Computed values

Crystal, Symmetry, System, Theory, Remark, Result
Zr3NbAl2C2, P3m1, -, PBEsol, -, single-crystal elastic constant C33 242.8 GPa; single-crystal elastic constant C44 108.1 GPa; ν (Hill average) 0.218; polycrystalline longitudinal sound velocity 6.973 km/s; isotropic aggregate VS 4.186 km/s; θD^el 544.5 K
MnPtNi2, I-4m2, "Cu_Pt center, substituted fraction x = 1/8", PBEsol, -, length of lattice vector a 3.611 Å; lattice parameter c 7.290 Å; average bond length at the dopant site (12 nearest neighbors) 2.529 Å; ΔV/V (per-atom volumes) -0.908 %
RbK2P, Fm-3m, "(110) surface, 8.4 Å film", MS1, doubtful: it includes the strain energy of another functional's geometry, surface energy σ 0.31 J/m2
Sc4IrPt2Zn, R-3m, "Pt_Ir× center, 32-site supercell", r2SCAN, -, "near-Fermi-level density of states (DOS, window half-width ≈ 0.4 eV) 0.537 states/eV per atom"
Pt3Pd2Zn4, P-3m1, "(10-11) surface, 10.1 Å film", r2SCAN, -, "near-Fermi-level density of states (DOS, window half-width ≈ 0.2 eV) 0.327 states/eV per atom"
X2 phase Y2SiO5, -, "Pb_Y center (6-fold site), substituted fraction x = 1/8", r2SCAN, -, substitution energy E_sub 8.11 eV
Y4CuIn, P21/m, "(1 1 0) facet, thickness t = 8.3 Å", r2SCAN, -, avg. NN distance rNN 2.883 Å; film thickness (nucleus to nucleus) 7.085 Å; shortest interatomic contact 2.677 Å
MgHgPbSiP4, I-4, -, r2SCAN, -, ρ 5.112 g/cm3; avg. NN distance rNN 2.376 Å; length of lattice vector a 5.789 Å; lattice parameter c 11.32 Å; average nearest-neighbor distance around Si (CN = 4) 2.255 Å; average nearest-neighbor distance around Pb (CN = 4) 2.616 Å
α-LiAlO2, R-3m, -, DD-RSH-CAM, -, calculated Eg 10.45 eV
SnSiO4, P63mc, -, r2SCAN, doubtful, hole conductivity effective mass (directional harmonic mean) 2.824 m_0
Hf2PdP2, P63/mmc, -, MACE-MPA-0 (machine-learned potential), -, single-crystal elastic constant C44 87.86 GPa; ν (Hill average) 0.375; polycrystalline longitudinal sound velocity 4.905 km/s; isotropic aggregate VS 2.196 km/s; θD^el 287.7 K
Cs2Ga2As2O, C2/m, -, HSE06, -, calculated Eg 1.71 eV
ScPd5In4, P4/mmm, "neutral O interstitial, 40-atom cell, from the pure elements", PBEsol, -, E_form -3.50 eV
LaYPd2In4, Amm2, -, MACE-MPA-0 (machine-learned potential), -, atomic volume 23.3 Å3/atom
FeCoGa, I4mm, "(1 0 0) facet, thickness t = 7.1 Å", HSE06, doubtful: it includes the strain energy of another functional's geometry, surface energy σ 1.57 J/m2
InNiO3, Pnma, -, PET-OMat-S (machine-learned potential), -, atomic volume 10.7 Å3/atom